We ran DFT (r2SCAN) on the strontium palladium oxide SrPdO3 (C2/m) and found that its hole effective mass (harmonic mean over directions) is 2.266 mₑ.